Neutral V_O (site 1 of 3) in Al2O3 (alumina) [R3m] (oxygen-rich, 35 atoms/cell) was studied in r²SCAN, where its formation energy E_f equals 6.2 eV. Within PBE, a two-dimensional structure of TaMoSe4 is found to have a lattice parameter a of 3.403 angstrom, a b-axis lattice constant of 5.903 angstrom and a thickness d from the bottommost to the topmost atom of 3.350 angstrom. A sheet of Hf2TiS6 [C2/m] (2 layers) was studied in PBE+D3(BJ), where its CBM effective mass equals 0.54 m_e. Neutral V_Ru in pyrite-type ruthenium dioxide (cell size N_atoms = 24) was studied in r²SCAN, where its near-Fermi-level density of states (DOS, window half-width ≈ 0.4 eV) equals 0.594 states/eV per atom.